Calculations on Rb2PuF6 (P-3m1) with r2SCAN meta-GGA yield a site moments (Pu) of 3.50 μB.
With r2SCAN+U, we obtain for Ba7CuFe6F34 (C2/m, no. 12) a site moments (Cu) of -0.79 μB.
Calculations on Ba2CoF6 (Cmce) with r2SCAN+U yield a site moments (Co) of 2.64 μB.
With r2SCAN meta-GGA, we obtain for CsTc(SO4)2 (P-3) a site moments (Tc) of 1.23 μB.
Calculations on LaCrMoO6 (P-31c, no. 163) with r2SCAN+U yield a site moments (Cr) of 2.40 μB and a site moments (Mo) of 0.09 μB.
With r2SCAN meta-GGA, we obtain for V3MnRu2 (P4/mmm) a site moments (Mn) of -2.55 μB and a site moments (Ru) of -0.30 μB.
With r2SCAN+U, we obtain for Li3Ag3CuF8 (C2/m, no. 12) a site moments (Cu) of 0.80 μB.
With r2SCAN+U, we obtain for Fe5V(PO4)6 (P1, no. 1) a site moments (V) of 0.81 μB.
Calculations on Tl2PuCl6 (P21/c, no. 14) with r2SCAN+U yield a site moments (Pu) of 3.87 μB.
With r2SCAN meta-GGA, we obtain for NiPdCuAu (I-4m2, no. 119) a site moments (Au) of 0.04 μB.
Calculations on Ni2PaO6 (C2/m) with r2SCAN+U yield a site moments (Ni) of 0.74 μB.
With r2SCAN meta-GGA, we obtain for V4FeGe3 (I4/mcm, no. 140) a site moments (Fe) of 2.79 μB.
Calculations on NaFeVTe3 (P21/m, no. 11) with r2SCAN meta-GGA yield a site moments (Fe) of 3.18 μB and a site moments (V) of -1.96 μB.
With r2SCAN meta-GGA, we obtain for Co4Pt5 (I4/mmm, no. 139) a site moments (Co) of 2.19 μB.
With r2SCAN+U, we obtain for RbCoTc2O8 (P-3, no. 147) a site moments (Co) of 2.49 μB and a site moments (Tc) of -0.17 μB.
Calculations on KAgPuBr6 (P-31c, no. 163) with r2SCAN+U yield a site moments (Pu) of 4.07 μB and a site moments (Br) of -0.04 μB.
With r2SCAN+U, we obtain for Na2Tl2CoF6 (C2/m) a site moments (Co) of 2.65 μB.
With r2SCAN meta-GGA, we obtain for BaScMg2 (P4/mmm) a site moments (Sc) of 0.22 μB.
With r2SCAN meta-GGA, we obtain for Sr4Cu (Pm-3m) a site moments (Cu) of -0.04 μB.
Calculations on Li2NpMo2O10 (P-1) with r2SCAN+U yield a site moments (Np) of 0.81 μB.
With r2SCAN+U, we obtain for NiMnV4O12 (C2) a site moments (Ni) of 1.70 μB and a site moments (Mn) of 4.08 μB.
Calculations on Ti6Fe5Rh (Cmmm, no. 65) with r2SCAN meta-GGA yield a site moments (Rh) of 0.13 μB.
With r2SCAN meta-GGA, we obtain for Y6Ge2C (P21/c) a site moments (C) of -0.05 μB.
Calculations on Nb2VSe2S4 (P3m1, no. 156) with r2SCAN+rVV10 yield a site moments (V) of 1.04 μB.
Calculations on KCa2PuBr8 (P2/m) with r2SCAN+rVV10 yield a site moments (Pu) of 4.79 μB.
With r2SCAN+U, we obtain for Ba4GdCo3O12 (Cm, no. 8) a site moments (Gd) of 6.76 μB.
Calculations on La4GaBiO (Cmcm, no. 63) with r2SCAN+rVV10 yield a site moments (Ga) of -0.07 μB.
With r2SCAN meta-GGA, we obtain for Ni5Rh4 (I4/mmm, no. 139) a site moments (Rh) of 0.93 μB.
Calculations on KSr3PtO6 (R-3c, no. 167) with r2SCAN meta-GGA yield a site moments (Pt) of 0.30 μB and a site moments (O) of 0.10 μB.
With r2SCAN meta-GGA, we obtain for VNiPd4 (C2/m, no. 12) a site moments (V) of 1.74 μB and a site moments (Ni) of -0.71 μB.
With r2SCAN meta-GGA, we obtain for FePd4Au (Pmmm, no. 47) a site moments (Fe) of 3.51 μB and a site moments (Au) of 0.03 μB.
With r2SCAN meta-GGA, we obtain for La2MnN4 (Pnma, no. 62) a site moments (Mn) of 0.80 μB.